Calculated properties

When Cr1 O4 Se1 (Pm) is calculated with r2SCAN, the formation energy is -1.23 eV/atom.

We ran r2SCAN+rVV10 on Cu2 Ga1 Te3 (Cc) and found that its formation energy is -0.24 eV/atom.

We ran r2SCAN on Li3 S4 Sb1 (P3_121) and found that its formation energy is -0.94 eV/atom.

When Fe1 Rb3 S3 (P-62m) is calculated with PBE, the formation energy is -0.85 eV/atom.

When β-NaFeO2-type LiInSe2 is calculated with r2SCAN, the formation energy is -1.05 eV/atom.

We ran r2SCAN+rVV10 on LiInSi2Se6 (Fdd2) and found that its formation energy is -0.66 eV/atom.

We ran r2SCAN on CaMn2O4 (Fdd2) and found that its formation energy is -2.46 eV/atom.

We ran r2SCAN+rVV10 on Ba1 O6 Pd1 Se2 (C2/c) and found that its formation energy is -1.42 eV/atom.